| Crystal | Symmetry | Theory | Remark | Highest phonon wavenumber at q = 0 (without LO–TO splitting) [cm⁻¹] |
|---|---|---|---|---|
| GaLa3O | Pm-3m | DFT-r2SCAN | without LO-TO splitting | 366 |